Calculated properties

r2SCAN on HSE06 geometries gives Cu_Si in 4H-SiC [P6_3mc, hexagonal] (4H polytype, charge +1, spin 1, on the hexagonal site of Si, about C1 symmetry, nucleus: C with 3 Si at 1.87 to 1.90 Å and 1 Cu at 2.00 Å, 3.3 Å from the atom with the most spin) (remark: in a test radical the isotropic part was over 25% off the all-electron value) an isotropic ¹³C hyperfine coupling constant of 22.1 MHz and a ¹³C anisotropic hyperfine parameter b (A∥ = a + 2b) of 10.8 MHz.

r2SCAN on HSE06 geometries gives a nearest-neighbor As_C–V_C pair in diamond (C) (charge 0, spin 1/2, about C2h symmetry, nucleus: C with 4 C at 1.54 to 1.56 Å, 2.47 Å from the atom with the most spin, mean of 4 alike) (remark: in a test radical the isotropic part was over 25% off the all-electron value) an isotropic ¹³C hyperfine coupling constant of 7.16 MHz and a ¹³C anisotropic hyperfine parameter b (A∥ = a + 2b) of 1.86 MHz.

HSE06 predicts that a nearest-neighbor C_Si–Sn_Si pair in low quartz (SiO2) (charge +1, spin 1/2, about C1 symmetry, nucleus: C with 3 O at 1.26 to 1.29 Å, part of the defect, 2.53 Å from the atom with the most spin) has an isotropic ¹³C hyperfine coupling constant of 0.08 MHz, a ¹³C anisotropic hyperfine parameter b (A∥ = a + 2b) of 1.00 MHz and a site spin magnetisation (Voronoi-cell integration) of -0.001 electrons.

DD-PBE0 on HSE06 geometries predicts that a nearest-neighbor C_Si–C_Si pair in β-Si3N4 [P6_3/m, hexagonal] (charge +1, spin 1/2, about Cs symmetry, nucleus: C with 4 N at 1.46 to 1.53 Å, part of the defect, 1.46 Å from the atom with the most spin) has an isotropic ¹³C hyperfine coupling constant of -30.8 MHz, a ¹³C anisotropic hyperfine parameter b (A∥ = a + 2b) of 2.06 MHz and a site spin magnetisation (Voronoi-cell integration) of -0.011 electrons.

r2SCAN on HSE06 geometries gives a nearest-neighbor C_i–C_i pair in diamond cubic Si [Fd-3m, cubic] (charge -1, spin 1/2, about Cs symmetry, nucleus: C with 3 Si at 1.77 to 1.81 Å, part of the defect, 2.66 Å from the atom with the most spin) (remark: in a test radical the isotropic part was over 25% off the all-electron value) an isotropic ¹³C hyperfine coupling constant of -0.42 MHz and a ¹³C anisotropic hyperfine parameter b (A∥ = a + 2b) of -0.59 MHz.